Compound  Space group  System  Functional  Remark  Result
Co2Ni3Al2  C2/m  -  MEAM (force field)  without LO-TO splitting  ω_max(Γ) 439 1/cm
Sr2AgGe2  C2/m  (010) face, 9.3 Å film  r2SCAN+D3(BJ)  -  surface energy γ 1.06 J m⁻²
CaScSe2  R-3m  -  GGA-PBEsol  -  bulk modulus B_0 69 GPa
BaScAuSe3  P21/m  -  HSE06 hybrid DFT  -  calculated largest spacing between adjacent energy levels near the Fermi level 0.903 eV; calculated highest occupied to lowest unoccupied eigenvalue gap 0.903 eV
Lu2ScAlO6  C2/m  point defect Ti_Sc, 1 in 4  GGA-PBEsol  -  net magnetic moment of the simulation cell (spin only) 1 Bohr magnetons; maximum site-projected spin moment 0.642 Bohr magnetons
Rb2LiCdF6  Fm-3m  neutral Rb interstitial, 40-atom cell, from the pure elements  r2SCAN+SOC  doubtful: it includes the strain energy of another functional's geometry  formation energy -1.69 eV
In2Ga3Al2N7  Cm  neutral point defect Vac_N (next to 2 Al, 1 Ga and 1 In), 42-atom cell, from the pure elements  PET-OMat-S (machine-learned potential)  -  formation energy 2.91 eV
RhTe6I3  R-3c  -  r2SCAN+rVV10  -  unit cell dimension a 15.48 Å; c 9.999 Å
Y2SSeH2  P-3m1  (11-20) face, 5.6 Å film  WC  -  calculated VBM–CBM gap 1.64 eV
Hf9TiIn2  P4/mmm  -  r2SCAN meta-GGA  -  unit cell dimension a 4.409 Å; c 13.24 Å
Sn2SiGeO8  C2  -  GGA-PBEsol  -  theoretical density 4.081 g cm⁻³; average nearest-neighbor distance 1.741 Å; unit cell dimension a 7.039 Å; b lattice parameter 7.028 Å; c 7.668 Å; cell angle beta (conventional cell) 90.37 °
Ag2In2Se3Te  C2  point defect Ga_In, 1 in 8  HSE06 hybrid DFT  -  substitution energy -0.02 eV